Simulation summary

| Formula | Method | Remark | Al-Br distance in the transition state (breaking bond) [Å] | Magnitude of the transition state's imaginary frequency (rigid slab) [cm-1] | Net Bader charge on the adsorbate in the transition state [e] | Zero-point correction to the forward barrier [eV] |
|---|---|---|---|---|---|---|
| Al(C₂H₅)₃Br* → Al(C₂H₅)₃* + Br* on the Al-terminated Al₃Ti(110) surface | rev-vdW-DF2 | a reactant or product has no intact minimum | 3.27 | 43 | -0.86 | 0.00 |
| AlBrI₃* → AlI₃* + Br* on the Al-terminated Al₃Ta(110) surface | rev-vdW-DF2 | - | 3.52 | 13 | -1.62 | 0.00 |
| dissociation of adsorbed AlBr into adsorbed Al and adsorbed Br on Al/Sc-terminated Al₃Sc(111) | rev-vdW-DF2 | - | 3.08 | 40 | -0.45 | -0.02 |
| the reaction AlBr* → Al* + Br* on Al-terminated γ-TiAl(110) | rev-vdW-DF2 | - | 3.62 | 34 | -1.04 | -0.02 |